{"formula": "O vacancy close to the Ge(001)/Al2O3 interface", "case": "0.6 Å into amorphous Al2O3 from interface 2, the lower Ge(001) face against Al2O3, site bonded to 1 Al + 2 Ge", "xc": "HSE", "remark": "one site in one model; shallow levels aren't counted", "Fermi-level-independent charge state within the band gap of Ge [e]": 0.00}
{"formula": "reactant complex of the gas-phase ligand exchange Ir(CH2CHCHCH2)Cp + Al(CH3)3 → Ir(CH2CHCHCH2)(CH3) + Al(CH3)2Cp", "case": "singlet state", "xc": "PW6B95-D3(BJ)//ωB97X-D3(BJ)", "remark": "not checked against measurements", "enthalpy relative to the separated reactants at 298 K [kJ mol⁻¹]": -60.2}
{"formula": "alpha-Al2O3", "sg": "R-3c", "case": "Mg on Al's site next to interstitial H, net spin 0 μB at charge 0 and 1 μB at charge -1, in a metastable form at charge 0", "xc": "HISS", "remark": "one charge is never the lowest (negative U); one vibration describes it poorly; from an extrapolated curve; such values missed their lab check", "Huang-Rhys parameter for charge state -1, from the relaxed geometry of charge state 0": 63}
{"formula": "InGaZnO4 (R3m) with W on 4% of the Zn sites (4.9×10²⁰ cm⁻³)", "case": "crystal with Ga and Zn in separate layers, periodic array of neutral dopants, at the undoped r2SCAN lattice, site symmetry 3m, no spin-orbit coupling", "xc": "TASK on r2SCAN geometries", "remark": "the same calculation in HSE06 missed its lab check", "Fermi level position with respect to the valence band edge (E_F − E_v) [eV]": 3.671, "shift of the absorption edge to higher energy [eV]": 1.008, "m*_opt (electrons) [mₑ]": 0.415, "ħω_p [eV]": 1.81}
{"formula": "F_i in a-Ga-Zn-O (Ga:Zn = 1:1)", "case": "site-averaged", "xc": "HSE06 (relaxed in HSE06) + transition-state theory with r2SCAN prefactors", "remark": "a learned potential made the glass; not checked against measurements; a lower hop is often missed; one hop doesn't show how mobile it is", "log10(rate/s⁻¹) of the lowest-barrier F hop to a new site, q = -1, T = 100 °C": -1.1, "log10(rate/s⁻¹) of the lowest-barrier F hop to a new site, q = -1, T = 250 °C": 2.9, "log10(rate/s⁻¹) of the lowest-barrier F hop to a new site, q = -1, T = 400 °C": 5.2}
{"formula": "lanthanum interstitial in amorphous TaC", "case": "inserted into the largest voids, then relaxed, average over sites", "xc": "r²SCAN", "remark": "this method missed its lab check; a learned potential made the glass; an estimate, as the glass settled further at some sites; some hops end in hardly any well; the glass settled further at some sites; other atoms move most in some hops; some hops don't start from their lowest state; single hops understate the barrier to diffusion", "dissolution energy at the saddle point of the lowest-barrier hop, relative to bulk La [eV]": 2.14}
{"formula": "amorphous In-Ga oxide (In:Ga = 2:1)", "case": "O atom (bonded to 1 In and 2 Ga; to 2 In and 2 Ga without the defect; 2.90 Å from the defect) at an O vacancy (charge +2; the missing O was bonded to 2 In and 1 Ga; nearest metals In at 2.2 Å, In at 2.2 Å, Ga at 2.9 Å, In at 3.1 Å and Ga at 3.2 Å)", "xc": "LAK on r2SCAN geometries", "remark": "such values missed their lab check; a learned potential made the glass; the sign means little, as η is near 1", "C_Q(¹⁷O) [MHz]": 4.82}
{"formula": "greenockite (cadmium(II) sulfide)", "case": "Gd-on-Cd substitution, at the chemical-potential limit giving the lowest formation energy, Δμ(Gd) = -3.68 eV, Δμ(Cd) = 0 eV (elemental references)", "xc": "r2SCAN+rVV10 with HSE06 band edges", "remark": "the guest's 4f shell is frozen; not checked against measurements", "defect formation energy of the +1 charge state for E_F at the valence band edge [eV]": -0.75, "defect formation energy E^f for a mid-gap Fermi level [eV]": 0.36}
{"formula": "Ru(0001) with 0.25 ML of O in hcp hollows, (2×2)", "case": "band of the antisymmetric Ru-C stretch of CH bonded to two C and Ru (the lower in wavenumber of 2 such; 3 modes per cell) at the reacting site after the step RuCp2 → C10H9Ru* + H* (RuCp2 dissociates at a C-H bond of a ring), 1.0 nm² surface cell", "xc": "GGA-PBEsol", "remark": "such values missed their lab check in r2SCAN+rVV10; the product may have lower forms", "ω_harm (intensity-weighted mean) [cm-1]": 409}
{"formula": "clean 2×1-reconstructed Si(001) surface", "case": "band of the scissor of PH2 bonded to Si (one mode per cell) at the reacting site after the step PH3(g) → PH2* + H* (at the two atoms of one dimer (bare Si and bare C)), 2.4 nm² surface cell", "xc": "r2SCAN+rVV10", "remark": "not checked against measurements; the product may have lower forms", "IR intensity per cell with the field normal to the surface [km/mol]": 2.3}
{"formula": "amorphous In-Zn oxide (In:Zn = 1:5)", "case": "O atom (bonded to 4 Zn; 3.44 Å from the defect) at interstitial H (charge -1; as a hydroxyl; nearest metals Zn at 2.5 Å, Zn at 2.5 Å, Zn at 2.6 Å, Zn at 2.7 Å and In at 2.9 Å)", "xc": "LAK on r2SCAN geometries", "remark": "such values missed their lab check; a learned potential made the glass; it may ionize in a larger cell; metals trap two of the electrons, and in HSE06 such forms are almost never as stable as charge +1; includes a lasting rearrangement of the glass; the sign means little, as η is near 1", "C_Q(¹⁷O) [MHz]": -1.96}
{"formula": "InMe3 adsorbed on zinc-blende ZnS(110), with one H2S for each top Zn, a third of them split into SH and H", "case": "coverage 0.82 per nm², intact", "xc": "r2SCAN+rVV10", "distortion energy of the surface on adsorption [eV]": 0.08, "molecular deformation energy on adsorption [eV]": 0.11, "interaction energy between the deformed adsorbate and the deformed surface [eV]": -1.05, "nonlocal dispersion contribution to the adsorption energy [eV]": -0.33}
{"formula": "N on Si's site near the interface of pseudomorphic Si0.75Ge0.25 on Si(001)", "case": "3.1-Å depth into Si0.75Ge0.25 relative to interface 1, bonded to 4 Si atoms", "xc": "HSE", "remark": "one site in one model; this method missed its lab check", "energy of the +1/0 transition level relative to the valence-band edge of Si0.75Ge0.25 [eV]": 0.10, "E_CBM(Si0.75Ge0.25) − ε(+1/0) [eV]": 0.81, "defect level (+1/0) above E_V of silicon [eV]": 0.36, "(+1/0) charge transition level below the CBM of Si [eV]": 0.76, "energy of the 0/-1 transition level relative to the valence-band edge of Si0.75Ge0.25 [eV]": 0.59, "E_CBM(Si0.75Ge0.25) − ε(0/-1) [eV]": 0.32}
{"formula": "OH/NH-terminated β-Si3N4(0001) (6.0 and 6.0 nm⁻², respectively)", "case": "ordered monolayer of the aminosilane C11H19NSi (O-H* + R-SiMe2(NMe2) → O-SiMe2R* + HNMe2, R = benzyl), 2 × 10¹⁴ molecules/cm², 1 per cell", "xc": "rev-vdW-DF2", "remark": "this kind of calculation missed its lab check; such changes were mostly too negative", "ΔΦ (vacuum level shift, no band bending) [eV]": -0.95}
{"formula": "shorted metal-ferroelectric-metal structure of Pca2_1 HfO2(111) with Ru(0001) as top and bottom electrodes", "case": "6 cation planes thick, hcp Ru strained to fit the film, abrupt single-domain model, polarization counted from cubic fluorite, with 1/2 F added for each outermost cation at its top interface, polarized toward the top interface", "xc": "RPBE on r2SCAN+rVV10 geometries", "remark": "the same calculation in HSE06 missed its lab check", "electron injection barrier at the electrode from which the polarization points away [eV]": 2.03, "electron barrier height for polarization directed toward the interface [eV]": 2.11, "hole SBH at the interface on the tail side of the polarization vector [eV]": 2.58, "depth of the valence-band maximum below the electrode Fermi level (P toward the interface) [eV]": 2.50}
{"formula": "GaN(0001), with three Cl for every four top Ga atoms", "case": "ligand transfer Cl* + Hhfac → hfac* + HCl, which hands hfac to a top Ga atom (originally bonded to 3 N and 2 Cl), 1.05 nm² cell", "xc": "r2SCAN+rVV10", "remark": "not checked against measurements; the polar slab has an unscreened field", "adsorption energy of the reactant in the initial state, negative when bound [eV]": -0.50, "E_rxn for the most stable form of the surface found, isolated reactants to isolated products [eV]": 0.23}